Calculated properties

| Formula | Space group | Method | Result | lab value |
|---|---|---|---|---|
| Ta2Ba3RaO9 | P-3m1 | r²SCAN | crystallographic density D_x 7.29 g/cm^3; formation energy with respect to competing phases 41 meV/atom; cohesion energy 6.44 eV/atom | - |
| PdTlF3 | Pm-3m | r²SCAN | crystallographic density D_x 7.49 g/cm^3; cohesion energy 3.37 eV/atom | density 7.67 g/cm³ (perovskite, X-ray) |